Computed values

formula	symmetry	case	theory	remark	result	observed
SrNiAlGe2	I4mm	-	BEEF-vdW	-	E_f -0.41 eV per atom	-
cobalt monoboride	Pnma, #62	+1.6% biaxial strain parallel to (001)	HSE06	-	ΔE vs. the undeformed cell 6.459 meV per atom; mean in-plane stress (negative in compression) 8.440 GPa	-
TiIr6Rh	Fm-3m	-	LDA (VWN)	doubtful	DOS near EF (about ±0.2 eV) 0.737 states/eV per atom	-
BeHg4Se5	I-4	-	r2SCAN	-	softest optical mode frequency at q = 0 (negative if unstable) 22.96 cm⁻¹	-
AuCrSc2C	P4/mmm, #123	at a pressure of 4 GPa	LDA	-	DOS near EF (about ±0.2 eV) 0.778 states/eV per atom; spin polarization ratio near the Fermi energy -8.30 %; maximum atom-resolved spin moment 1.523 Bohr magnetons	-
Ir3Co2Ti3	P-62m, #189	-2.4% [0001] uniaxial strain	r2SCAN	-	volume 13.5 Å³ per atom	-
BiAgCd	P6_3mc, #186	in the SrAgBi lattice	r2SCAN	without LO-TO splitting	highest Γ-point phonon frequency 131 cm⁻¹	-
zinc-blende cupric oxide	-	[110] axis strained by +2.4%, remaining dimensions unchanged	HSE06	-	calculated energy gap 0.00 eV	-
Co4La2AsP3	Amm2, #38	-	r2SCAN	-	DOS near EF (about ±0.2 eV) 0.606 states/eV per atom; spin polarization ratio near the Fermi energy 9.05 %; maximum atom-resolved spin moment 0.843 Bohr magnetons	-
Zr2MoHf3C2N4	Amm2, #38	-	PET-OMat-S (machine-learned potential)	-	θD from the mean sound velocity 551.3 K	-
hcp cadmium	-	-0.75% [11-20] uniaxial strain	r2SCAN	-	D_calc 8.502 g cm⁻³; nearest-neighbor distance averaged over all atoms 2.954 angstrom; smallest first-neighbour distance of cadmium 2.954 angstrom	unstrained Cd (hexagonal, P63/mmc): density 8.642 g/cm³ (293 K)
Be3Mg2S4Se	Imm2, #44	-	r2SCAN	-	volume 18.0 Å³ per atom	-